Calculated properties

When a sheet of PtSe2 is calculated with GGA-PBEsol, the electron affinity (EA) is 4.39 eV.